{"formula": "amorphous InGaZnO4 of low density (5.53 g/cm³)", "case": "O atom (bonded to 1 In, 1 Ga and 2 Zn; 3.66 Å from the defect) at interstitial H (charge -1; as H on metal; nearest metals Zn at 1.8 Å, In at 1.9 Å, Zn at 2.5 Å, Ga at 2.8 Å and In at 3.1 Å)", "xc": "LAK on r2SCAN geometries", "remark": "such values missed their lab check; a learned potential made the glass; usually not the lowest form at this charge", "C_Q(¹⁷O) [MHz]": 3.39}